HfNbB4 (space group Immm) by Eliashberg theory (on r2SCAN's linear response, with PBEsol's spin-orbit correction) -> electron–phonon coupling constant times mean square phonon energy (r2SCAN, including any spin–orbit correction) 1025 meV², Allen-Dynes logarithmic average frequency ωln (r2SCAN, any SOC correction included) 36.2 meV
ScMgMo (space group No. 129) by DFT (r2SCAN) -> electron–phonon coupling constant times mean square phonon energy (r2SCAN, including any spin–orbit correction) 176 meV², Allen-Dynes logarithmic average frequency ωln (r2SCAN, any SOC correction included) 20.3 meV
Y4BSe3 (space group No. 65) by DFT (r2SCAN) -> electron–phonon coupling constant times mean square phonon energy (r2SCAN, including any spin–orbit correction) 183 meV², electron-phonon-coupling-weighted log-average phonon energy 20.1 meV
yttrium dodecaboride (space group No. 225) by DFT (r2SCAN) -> electron–phonon coupling constant times mean square phonon energy (r2SCAN, including any spin–orbit correction) 1097 meV², Allen-Dynes logarithmic average frequency ωln (r2SCAN, any SOC correction included) 44.5 meV
Ti3Al2O (space group P4132) by DFT (r2SCAN) -> electron–phonon coupling constant times mean square phonon energy (r2SCAN, including any spin–orbit correction) 376 meV², electron-phonon-coupling-weighted log-average phonon energy 30.7 meV
YMg4Pd (space group No. 51) by DFT (r2SCAN) -> electron–phonon coupling constant times mean square phonon energy (r2SCAN, including any spin–orbit correction) 99 meV², Allen-Dynes logarithmic average frequency ωln (r2SCAN, any SOC correction included) 13.6 meV
Ba4Au3Ga (space group No. 25) by Eliashberg theory (on r2SCAN's linear response, with PBEsol's spin-orbit correction) -> electron–phonon coupling constant times mean square phonon energy (r2SCAN, including any spin–orbit correction) 27 meV², electron-phonon-coupling-weighted log-average phonon energy 6.5 meV
Ti8C5 (space group No. 166) by DFT (r2SCAN) -> electron–phonon coupling constant times mean square phonon energy (r2SCAN, including any spin–orbit correction) 399 meV², electron-phonon-coupling-weighted log-average phonon energy 38.9 meV